{"compound": "amorphous SiO2 on amorphous InGaZnO4 (model 2)", "system": "added Cu atom (bonded to 2 O at 1.82 to 1.87 Å and 1 H at 2.04 Å; 4.7 Å into the amorphous InGaZnO4 from the interface) at Cu on Ga's site with added H (charge -1; 3.7 Å into the amorphous InGaZnO4 from the interface) in a stack", "method": "HSE06 ΔSCF", "remark": "atoms' shifts narrowly missed their lab check; one small model of the interface; includes a wider rearrangement of the stack; a lower structure may be missing", "E_B(Cu 2p, solid, from a-InGaZnO₄ VBM) − E_B(Cu 2p, CuCl gas, from E_vac) [eV]": -10.17}